{"compound": "WZrCS", "space_group": "P-6m2", "system": "O at the S position (O_{S}) (next to 6 Zr), 1 out of 8", "method": "GGA-PBE", "DOS near EF (about ±0.4 eV) [states/eV per atom]": 0.388}
{"compound": "Sn2MgO3", "space_group": "C2/m", "method": "PBE+D3(BJ)", "average electron effective mass [mₑ]": 0.50}
{"compound": "MnCu", "space_group": "R-3m", "system": "(10-10) surface, 4.9 Å film", "method": "rev-vdW-DF2", "remark": "doubtful", "DOS near EF (about ±0.2 eV) [states/eV per atom]": 1.374}
{"compound": "YCI", "space_group": "C2/m", "system": "2D sheet, layer count 2", "method": "r²SCAN", "work function φ [eV]": 4.36}
{"compound": "ZrSiC2", "space_group": "P3m1", "system": "Ga substituting for Si (site 3 of 3), 1 in 9", "method": "GGA-PBE", "lattice constant a [Å]": 3.345, "cell parameter along the c axis [Å]": 16.83, "average nearest-neighbor distance at the 4-coordinate dopant site [Å]": 2.119, "volumetric strain based on volume per atom [%]": 1.052}
{"compound": "W2Mo2SeTe7", "space_group": "Pm", "system": "Bi substituting for Te (site 5 of 7), 1 in 14", "method": "r2SCAN+SOC", "DOS near EF (about ±0.4 eV) [states/eV per atom]": 0.316}
{"compound": "Al5GaN6", "space_group": "P31m", "system": "As at the N position (As_{N}) (site 1 of 3), 1 out of 18", "method": "WC", "remark": "doubtful: it includes the strain energy of another functional's geometry", "substitutional energy [eV]": 4.72}
{"compound": "CuNiCo(11-20)", "space_group": "P3m1", "system": "thickness t = 6.2 Å", "method": "GGA-PBE", "remark": "doubtful: it includes the strain energy of another functional's geometry", "surface energy σ [J/m^2]": 2.51}
{"compound": "Cd12S10TeSe", "space_group": "P1", "method": "r²SCAN", "formation energy [eV per atom]": -0.76}
{"compound": "BiPb2Hf2Sr2", "space_group": "Cc", "method": "PW91", "DOS near EF (about ±0.4 eV) [states/eV per atom]": 0.726}
{"compound": "In", "system": "(001) film, about 13 Å thick", "method": "LDA", "theoretical E_gap [eV]": 0.00}
{"compound": "4H-ZnS", "system": "Se at the S position (Se_{S}) (site 2 of 2), 1 out of 16", "method": "GGA-PBE", "remark": "doubtful: it includes the strain energy of another functional's geometry", "substitutional energy [eV]": 0.27}
{"compound": "SnGeSe2", "space_group": "Pm", "method": "GGA-PBE", "volume [A^3/atom]": 26.5}
{"compound": "NiCo2Si6", "space_group": "C2/m", "method": "r²SCAN", "DOS near EF (about ±0.4 eV) [states/eV per atom]": 0.235}
{"compound": "LiAc4HgGe2", "space_group": "R-3m", "system": "Zn substituting for Hg, 1 in 4", "method": "r²SCAN", "DOS near EF (about ±0.4 eV) [states/eV per atom]": 0.782}
{"compound": "Cr", "space_group": "Im-3m", "system": "(001) surface, 7.0 Å film", "method": "GGA-PBEsol", "remark": "doubtful", "surface energy σ [J/m^2]": 3.71, "measured": "Cr (Im-3m): mean surface energy 2.3 J/m² (solid at melting point)"}